Computed values

Crystal  Space group  Case  Method  Result
In₂SeS  R3m, No. 160  under biaxial strain of +1.5% in the (0001) plane, other dimensions fixed  PBE+D3(BJ)  elastic strain energy 3.457 meV per atom; direction-averaged in-plane stress σip (positive for tension) 1.300 GPa
Al₃InB₂N₆  Cm, No. 8  -  rev-vdW-DF2  electron effective mass m* 0.45 m_e